Simulation summary

In2 Ta1 (space group No. 123); LDA; density of states within about 0.4 eV of the Fermi level 0.412 states/eV per atom